First-principles data

Hf2RhNiCu2Al2 (No. 115), neutral Ni vacancy (V(Ni)), 32-atom cell | r2SCAN | mean outward shift of the defect site's first shell of neighbours: -0.019 Å | largest shift of a host atom: 0.088 Å
Li2TlCl3, (010) thin film, about 8 Å thick (on the ordered crystal's own axes), with In for the outermost Tl | HSE06 | calculated smallest direct gap: 4.110 eV
Zr4NbPd3 (No. 123), (110) surface plane, 4.8 Å film | r²SCAN+D3(BJ) | density of states within about 0.2 eV of the Fermi level: 1.183 states/eV per atom
In2PAs (P3m1), neutral As vacancy (site 3 of 4), 48-atom cell | r2SCAN (remark: doubtful) | net spin moment of the cell: 0.971 μB